[DFT (r2SCAN)] Ru₀.₇₆₇Co₀.₂₃₃Ga [Pm-3m], configurationally random alloy: mean atomic volume = 13.1 A^3/atom